[r2SCAN] tetragonal NiAu2 (space group I4/mmm): number of 3d electrons per nickel atom in filled states = 8.8, EF-referenced center of mass of the occupied Ni 3d partial DOS = -1.61 eV, number of 5d electrons per gold atom in filled states = 9.7, EF-referenced center of mass of the occupied Au 5d partial DOS = -4.59 eV
[r²SCAN+U] orthorhombic CsMgTiF6 (space group Imma): number of 5p electrons per cesium atom in filled states = 6.0, Cs 5p-band center vs. VBM (occupied states) = -8.53 eV, number of 3d electrons per titanium atom in filled states = 1.9, Ti 3d-band center vs. VBM (occupied states) = -3.63 eV, number of 2p electrons per fluorine atom in filled states = 5.7, F 2p-band center vs. VBM (occupied states) = -5.53 eV
[r2SCAN] tetragonal CeRuSi3 (space group I4mm): electric field gradient Vzz at Ru = -3.93 ×10²¹ V/m², η of the EFG at Ru = 0.08, abs(CQ) for Ru = 43.7 MHz, highest Ru NQR frequency = 13.1 MHz
[r2SCAN] monoclinic Ti3Ni2Pd2P4 (space group Pm): average Bader volume per Ti atom = 9.7 Å3, average Bader volume per Ni atom = 11.5 Å3, average Bader volume per Pd atom = 16.7 Å3, average Bader volume per P atom = 17.8 Å3
[r2SCAN] FeAs (space group P63/mmc): average Bader charge of Fe = 0.51 e, average Bader charge of As = -0.51 e
[r²SCAN+U] triclinic CoNb3(PO4)6 (space group P1): number of 3d electrons per cobalt atom in filled states = 6.7, Co 3d-band center vs. VBM (occupied states) = -4.62 eV, number of 4d electrons per niobium atom in filled states = 2.5, Nb 4d-band center vs. VBM (occupied states) = -4.68 eV, number of 3p electrons per phosphorus atom in filled states = 1.0, P 3p-band center vs. VBM (occupied states) = -5.18 eV
[r2SCAN] hexagonal Mg2IrGe (space group P63/mmc) (remark: metallic, and in good metals electrons carry most of the heat): ratio of bulk to shear moduli (K/G) = 1.73, longitudinal acoustic velocity = 5.13 km/s, transverse sound velocity = 2.93 km/s, average speed of sound = 3.26 km/s, Debye temperature θD = 375 K, minimum lattice thermal conductivity = 0.92 W/mK
[r2SCAN] La3YIn (space group Cmcm): spectral width of the hyperbolic regime = 0.00 eV, mean imaginary part of the interband dielectric function from 800 to 2500 nm = 47